epi-Si0.5Ge0.5 on (001) Si with no strain relaxation, Si vacancy (charge -1; spin moment 1 μB; 2.1 Å into the Si0.5Ge0.5 from the interface; nearest its centre are Ge at 2.0 Å, Si at 2.0 Å and Ge at 2.0 Å) in a stack by PBEsol on HSE06 geometries (remark: atoms' shifts narrowly missed their lab check; one small model of the interface) -> defect-induced ΔE_B(Ge 2p) (initial state, one atom 2.0 Å from the defect center, lower of 2 distinct values there) -0.60 eV, initial-state Ge 2p core-level shift (CLS) in binding energy due to the defect for a single atom at 2.0 Å from its centre (higher in value of 2 inequivalent sites there) -0.11 eV, initial-state Si 2p XPS shift produced by the defect at a single atomic site 2.0 Å from its center 0.27 eV, initial-state Si 2p XPS shift produced by the defect at a single atomic site 2.1 Å from its center -0.29 eV, initial-state Ge 2p XPS shift produced by the defect at a single atomic site 3.5 Å from its center -0.09 eV, defect-induced ΔE_B(Si 2p) (initial state, one atom 3.6 Å from the defect center, lower of 2 distinct values there) -0.11 eV